{"formula": "HfZrGeSiO8", "sg": "Pmmm, No. 47", "xc": "SevenNet-0 (machine-learned potential)", "remark": "doubtful: the cell and its end members may not have kept one structure", "energy of mixing from ZrGe2SiO8 and ZrHf2SiO8 in the Pmmm structure [meV/atom]": 26.05}